Computed values

## BaSn2Ge2 (I4/mmm), (100) surface, 9.8 Å film
HSEsol results
work function: 3.55 eV